Cl1 Ir1 S1 (P2$_{1}$/m, No. 11) by r2SCAN+rVV10 → heat of formation -0.57 eV/atom
ReF3 (Pm-3m) by r2SCAN+rVV10 → heat of formation -1.63 eV/atom
Cu2MgSnS4 (I-4) by r²SCAN → heat of formation -0.73 eV/atom
B2 C2 Sr1 (P4/mbm, No. 127) by r²SCAN → heat of formation -0.36 eV/atom